Zr3Pd2 (P4/mbm) was studied in r²SCAN, where its interband ε2 (0.5 eV) equals 89, its interband ε2 (0.75 eV) equals 59, its interband ε2 (1 eV) equals 60, its interband ε2 (1.25 eV) equals 40, its interband ε2 (1.5 eV) equals 31 and its interband ε2 (2 eV) equals 21.